Task: estimate the r2SCAN+D4 result for 2H-molybdenum sulfide selenide [No. 186].
Answer: formation energy -0.87 eV/atom

Q: What does r2SCAN+rVV10 give for KLaSe2 [R-3m]?
A: The formation energy is -2.10 eV/atom.

Q: What does r²SCAN give for trigonal BAsH$_2$ [No. 156]?
A: The formation energy is -0.07 eV/atom.

Q: What does r²SCAN give for tetragonal CrRuO4 [No. 109]?
A: The formation energy is -1.69 eV/atom.

Q: What does r2SCAN+rVV10 give for triclinic BeH$_3$BO$_4$ [No. 1]?
A: The formation energy is -1.91 eV/atom.

Q: What does GGA-PBE give for rhombohedral LaLu$_2$BiO$_6$ [No. 146]?
A: The formation energy is -2.88 eV/atom.

Q: What does GGA-PBE give for monoclinic rubidium dititanate (Rb$_2$Ti$_2$O$_5$) [No. 12]?
A: The formation energy is -2.65 eV/atom.

Task: estimate the r2SCAN+U+rVV10 result for CoTeO4 [P21/c].
Answer: formation energy -1.26 eV/atom

Task: estimate the r2SCAN+U result for orthorhombic Sr$_4$Mn$_4$O$_{11}$ [No. 38].
Answer: formation energy -2.56 eV/atom

Q: What does r²SCAN give for monoclinic K$_2$LiBO$_3$ [No. 12]?
A: The formation energy is -2.15 eV/atom.

Task: estimate the r²SCAN result for Rh2FeAl [Fm-3m].
Answer: formation energy -0.72 eV/atom

Task: estimate the r²SCAN result for RbGaSe2 [C2/c].
Answer: formation energy -1.15 eV/atom

Q: What does r²SCAN give for orthorhombic Cs$_2$Fe$_2$O$_3$Se [No. 28]?
A: The formation energy is -1.57 eV/atom.

Task: estimate the r²SCAN result for MnIr2Zn [Fm-3m].
Answer: formation energy -0.34 eV/atom

Q: What does GGA-PBE give for hexagonal HfTaGaC [No. 186]?
A: The formation energy is -0.66 eV/atom.

Task: estimate the GGA-PBE result for trigonal PtAu$_5$In$_4$ [No. 156].
Answer: formation energy -0.22 eV/atom